DFT results

| formula | symmetry | system | method | remark | result |
|---|---|---|---|---|---|
| freestanding (0001)-oriented film of wurtzite ZnO (P63mc, 10 cation layers thick) | - | 2 each of F⁻ and H⁺ adsorbed on the positive and negative surfaces, respectively, per 2×2 cell of 36 Å² | r2SCAN+rVV10 | not checked against measurements | average bond length d_avg of F coordinated to 3 metal atoms at the surface with positive polarization charge 2.15 angstrom; average Bader charge of F_3c on the P+ surface -0.77 e; average bond length d_avg of O coordinated to 4 metal atoms at the surface with positive polarization charge 1.98 angstrom; average Bader charge of O_4c on the P+ surface -1.25 e |
| perovskite-type KTaO3 in which sodium replaces 6 of the potassium atoms in 8 formula units | - | one SQS supercell relaxed to zero stress, P42mc symmetry | PBEsol | not checked against measurements | max. optical phonon freq. at Γ (40-atom cell, no NAC) 941 1/cm |
| α-Al2O3 | - | substitutional Cd impurity at the Al site, charge 0, spin 1/2, about C1 symmetry, nucleus: O with 3 Al at 1.87 to 2.01 Å and 1 Cd at 2.18 Å, with the most spin | HSE06 | - | p-projected spin magnetization within the atom's PAW sphere 0.262 electrons |
| pristine cobalt (0001) substrate | - | Cl atom (bonded to 3 Co of the surface; one of 3 alike) of the adsorbed product of the step MoCl3* → MoCl2* + Cl* (earlier: MoCl5 dissociates at its bond to Cl, then the fragment gives Cl to the face), coverage 1.19 × 10¹⁴ cm⁻² | PBEsol ΔSCF on r2SCAN+rVV10 geometries | its lab check passed, but had no case like this; the product may have lower forms | BE(Cl 2p3/2) relative to the Fermi edge with single-line experimental calibration 198.64 eV |
| gaseous W(CO)4(NMe3) | - | name: tetracarbonyl(trimethylamine)tungsten | ωB97X-D3(BJ) | - | ZPE 4.275 eV |
| amorphous phase of In-Ga-Zn-O with 2:3:1 cation stoichiometry | - | O atom (bonded to 1 In, 1 Ga and 1 Zn; 3.82 Å from the defect) at an O vacancy (charge 0; the missing O was bonded to 1 In and 2 Ga; nearest metals In at 1.6 Å, Ga at 1.8 Å, Ga at 2.1 Å, In at 2.9 Å and In at 3.6 Å) | LAK on r2SCAN geometries | such values missed their lab check; a learned potential made the glass | C_Q(¹⁷O) 4.45 MHz |
| a-InZnO (In:Zn = 2:1) | - | O atom (bonded to 4 In at 2.13 to 2.29 Å), pristine structure from quench run 4 | LAK on r2SCAN geometries | such values missed their lab check; a learned potential made the glass | C_Q(¹⁷O) -1.32 MHz |
| clean (111) surface of Cu2O | - | C atom (bonded to O and 2 C; one of 2 alike) of intact adsorbed acetylacetone (enol), coverage 0.81 × 10¹⁴ cm⁻² | PBEsol ΔSCF on r2SCAN+rVV10 geometries | not checked against measurements; another termination may be more stable; the surface is metastable, as it has a lower form; includes a rearrangement of the slab; less sure, as electrons probably drifted into a level that the hole pulls down | C 1s XPS chemical shift vs. C bonded to O and 2 C in gaseous acetylacetone, C–O 1.25 Å, C–C 1.43–1.50 Å -1.26 eV |
| amorphous-phase CaMgSi2O6 | - | reaction Ca-O + H2 → Ca-H + H-O of one molecule with one Ca-O bond, one 2.47 Å bond taken as typical, Ca (attacked, 5 O neighbours) and O (leaving, 1 Si, 2 Mg and 1 Ca neighbours at 92°, 97° and 117° to the bond) | r2SCAN on r2SCAN+rVV10 geometries | the same calculation in r2SCAN+rVV10 missed its lab check on reaction energies; a learned potential made the glass; other bonds change too; the search is unsure in glasses with a metal; includes a lasting rearrangement of the glass | ΔE_r with respect to the isolated gas molecule and the empty glass host (exothermic if < 0) 2.40 eV |
| bare amorphous InGaZnO4 plus 7.7 HCl/nm² | - | recoil ejection of ZnCl from the surface, 5.208 eV outward normal kick, whole ZnCl moiety with shared ligands, anchored by 1 Zn-O, 2 Zn-Cl and 1 Cl-Zn bonds, Zn 0.91 Å below the highest atom, 1.16 nm² cell, 0 K, 1 trajectory | r2SCAN molecular dynamics | may be off, as the trajectory didn't conserve energy well; a learned potential made the glass | increase in potential energy at t = 17.8 fs 0.85 eV; increase in potential energy at t = 35.8 fs 1.80 eV; increase in potential energy at t = 59.8 fs 2.75 eV; increase in potential energy at t = 89.8 fs 3.07 eV; increase in potential energy at t = 130.3 fs 3.35 eV; increase in potential energy at t = 173.8 fs 3.35 eV |
| bare bixbyite Sc2O3(111) | - | ligand transfer O* + SOCl2 → O-SOCl* + Cl*, which hands Cl to a top Sc atom (originally bonded to 5 O), 1.67 nm² cell | r2SCAN+rVV10 | not checked against measurements; the ligand ends on another atom | E(TS) − E(adsorbed state) 0.56 eV; E_TS − E_separated reactants -0.48 eV; reverse activation energy 2.74 eV |
| bare Ge(100), with buckled dimers (p(2×2)) | - | intact adsorbed AsH3, coverage 0.78 per nm² | r2SCAN on r2SCAN+rVV10 geometries | at best metastable, as a reacted form is lower | adsorbate-induced vacuum level shift relative to the adsorbate-free surface -0.60 eV |
| aqueous conversion of [TaO(C2H3O2)2(OH)2(H2O)]⁻ (distorted octahedral, singlet, ligand bound by 2 carboxyl O) to [TaO(C2H3O2)2(OH)2]⁻ (pentagonal bipyramidal, singlet, ligand bound by 4 carboxyl O) | - | balanced by liquid water; ligand, in any protonation state: acetate | LC-ωPBE-D3(BJ)/SMD//B3LYP-D4 with no outer waters | not checked against measurements | standard Gibbs energy change (ΔG°, 25 °C) 1.5 kJ mol⁻¹ |
| Sn_6 cluster on β-Si3N4(10-10) with 4.5 NH2 and 4.5 NH groups per nm² | - | putative global minimum, unreacted with the surface | rev-vdW-DF2 | the same calculation in r2SCAN+rVV10 missed its lab check | E_frag (4 + 2 atoms, fragments adsorbed) 2.22 eV; E_frag (3 + 3 atoms, fragments adsorbed) 3.37 eV |
| α-cristobalite SiO2(101) surface with 4.9 single silanol groups per nm² | - | band of the bend of CH bonded to two C and Hf (the 7th highest in wavenumber of 7 such; 2 modes per cell) at the reacting site after the step O-H* + Hf(MeCp)2Me(OMe) → O-Hf(MeCp)Me(OMe)* + MeCpH, simulation cell of 1.6 nm² | rev-vdW-DF2 | not checked against measurements; the product may have lower forms | IR intensity per cell from the dynamic dipole normal to the surface 31 km/mol |
| Ta diffusion along the Σ7 (21-30)[0001] symmetric tilt grain boundary in hcp Ru | - | - | RPBE | the same calculation in r2SCAN missed its lab check | [4-510] diffusion activation energy, migration plus any defect formation 3.79 eV |
| cubic Al8SbAs7 | F-43m, no. 216 | substitutional H impurity at the As site, ordered alloy, 24g site, 4 Al neighbours at a mean 2.47 Å | r2SCAN with HSE06 band edges | - | (2+/0) thermodynamic transition level above the valence band edge 0.63 eV; (2+/0) thermodynamic transition level below the conduction band edge 1.02 eV |
| unmodified (-111) face of monoclinic-phase HfO2 | - | ligand transfer O* + Hacnac → O-H* + acnac* (acnac = 4-iminopent-2-en-2-olate), which hands acnac to a top Hf atom (originally bonded to 6 O), cell area 1.31 nm² | RPBE//r2SCAN+rVV10 | not checked against measurements | adsorption energy E_ads prior to reaction, with negative values for exothermic adsorption -0.37 eV; reaction energy from the separated reactants to the product -0.17 eV; ΔE_rxn from separated reactants to product, lowest-energy surface structure found -0.53 eV |
| interstitial H near the interface of amorphous HfO2 on amorphous SiO2 | - | 0.1 Å into the amorphous HfO2 from interface 1, bonded to 1 O at charge +1, bonded to 1 Si at charge -1 | r2SCAN | one site in one model; a metastable level in HSE06; includes a wider rearrangement of the stack; the H stays a proton, with its electrons on the stack's own atoms; not converged with the cell's size; the same calculation in HSE06 missed its lab check | ε(0/-1) − E_VBM, a-HfO2 1.23 eV |
| monoclinic ZrO2 | - | Cl–Ge complex (Cl_O–Ge_Zr), charge -1, on the O site with 3 Zr at 2.05 to 2.16 Å, atom: Cl with 4 Zr at 2.40 to 3.24 Å, 1 Ge at 2.49 Å and 6 O at 2.74 to 2.97 Å, part of the defect | PBEsol ΔSCF on r2SCAN geometries | such values missed their lab check, which had only other elements | Cl 2p core-level shift with respect to Cl_O in the +1 charge state -0.93 eV |
| amorphous In-Ga-Zn oxide (In:Ga:Zn = 3:1:2) | - | O atom (bonded to 2 In and 2 Ga; 3.34 Å from the defect) at an O vacancy with one H 3.6 Å away (charge -1; as H on metal; the missing O was bonded to 3 In and 1 Ga; the metals nearest to the vacant site are Zn at 1.5 Å, Ga at 1.6 Å, In at 2.5 Å, Zn at 2.8 Å and Zn at 3.5 Å) | HSE06 on r2SCAN geometries | such values missed their lab check; a learned potential made the glass; it may ionize in a larger cell; metals trap two of the electrons, and in HSE06 such forms are almost never as stable as charge +1; the sign means little, as η is near 1 | C_Q(¹⁷O) -1.35 MHz |
| amorphous phase of In-Ga-Zn-O with 1:3:6 cation stoichiometry | - | H atom (neighbours Zn at 1.62 Å (which has 3 O), Zn at 1.92 Å (4 O); nearest O at 2.50 and 2.64 Å) at an O vacancy with one H 2.4 Å away (charge 0; as H on metal; the missing O was bonded to 1 Ga and 2 Zn; the metals nearest to the vacant site are Zn at 1.6 Å, Ga at 1.8 Å, Ga at 2.7 Å, Zn at 2.9 Å and Zn at 3.4 Å) | r2SCAN | a learned potential made the glass; this form is never the stable one in HSE06 | site-projected s spin magnetisation (PAW sphere) 0.010 electrons |
| TaN | P-6m2 | Sc migration by the vacancy mechanism, on Ta's site, paired with a vacancy of Ta, rich limits set by the pure elements or spontaneous vacancies, ignoring other compounds | RPBE on r2SCAN geometries | the same calculation in r2SCAN missed its lab check; diffusion in real samples may be far faster | E_a for diffusion, equilibrium c_v, Ta-rich 6.17 eV; E_a for diffusion, equilibrium c_v, N-rich 4.28 eV |
| AlH2(C5H5)* → AlH2* + C5H5* over Al/Rh-terminated RhAl(110) | - | - | rev-vdW-DF2 | this method missed its lab check; an adsorbate's ring lies on the surface, and has nearly left its metal | energy barrier for the surface reaction from the adsorbed initial state 0.35 eV |
| sublimation 1/3 Au3(C5HF6N2)3(s) → AuC5F6HN2(g) (C5HF6N2 has SMILES FC(F)(F)c1cc(C(F)(F)F)[n-]n1) | - | P-1 molecular crystal with 2 formula units in the primitive unit cell | r2SCAN+rVV10//rev-vdW-DF2 | the same calculation in rev-vdW-DF2 missed its lab check on differences between like compounds | sublimation energy at 0 K without ZPE 343.9 kJ mol⁻¹; ΔH_subl at 298 K (est., static energy less 2RT) 338.9 kJ mol⁻¹ |
| Ga2O3 with an amorphous structure | - | O atom (bonded to 3 Ga at 1.82 to 1.95 Å), pristine structure from quench run 5 | LAK on r2SCAN geometries | such values missed their lab check; a learned potential made the glass | C_Q(¹⁷O) 6.15 MHz |
| wurtzite AlN | P63mc | Ge on Al's site next to Mg on Al's site, charge -1, spin 1/2, about C1 symmetry, nucleus: N with 3 Al at 1.86 to 1.88 Å and 1 Ge at 1.99 Å, 1.99 Å from the atom with the most spin | PBEsol on HSE06 geometries | this charge is never the stable one | ¹⁴N isotropic hyperfine coupling constant 68.3 MHz; axial part b of the ¹⁴N hyperfine interaction (A∥ = a_iso + 2b) 5.55 MHz; C_Q(¹⁴N) 1.39 MHz; net spin within the atom's Voronoi cell 0.132 electrons |
| V_S–W_Hf defect complex in free-standing 1L 1T-HfS2 | - | - | rev-vdW-DF2 | depends on the cell's size; not checked against measurements | formation energy when neutral (from bcc W, hcp Hf and α-S) 6.90 eV |
| pristine copper (111) substrate | - | Cl atom (bonded to Al, and to Cu of the surface; Cl-Al 2.17 Å, Cl-surface Cu 2.56 Å; one of 2 alike) of intact adsorbed Al2Cl6, coverage 1.14 × 10¹⁴ cm⁻² | r2SCAN ΔSCF on r2SCAN+rVV10 geometries | its lab check passed, but had no case like this; partly dissociated, with a bond stretched by over 18%; at best metastable, as a reacted form is lower | BE(Cl 2p3/2) relative to the Fermi edge with single-line experimental calibration 199.24 eV |
| (V_O + Cl) near the interface of monolayer WS2 with an overlying amorphous HfO2 film | - | 1.1 angstroms inside the HfO2 (amorphous) from interface 1 | HSE06+D3(BJ) | one site in one model | total spin magnetic moment (q = +1) 0.00 μB; Cl–Hf bond length, the shortest bond of the Cl atom, in charge state +1 2.485 angstrom; Q(Cl) from IAO analysis, charge state +1 -0.26 e |
| SiHCl3 adsorbed on fluorinated bixbyite In2O3(111), with 3.4 bridging F per nm² | - | coverage 0.56 per nm², intact | rev-vdW-DF2//r2SCAN+rVV10 | not checked against measurements; at best metastable, as a reacted form is lower in r2SCAN+rVV10 | adsorption energy, negative when adsorption is favourable -0.63 eV |
| splitting of surface-bound Si2H6 into adsorbed SiH3SiH2 and one hydrogen adatom on the silicon-terminated (111) face of NiSi2 precovered with 9.5 chlorine atoms per square nanometer | - | A = 1.15 nm² | RPBE//rev-vdW-DF2 | not checked against measurements; the surface itself rearranges; the layer rearranges into a higher form than its reference, and a lower one may exist | reaction energy E_rxn, non-interacting separate adsorbates 1.64 eV |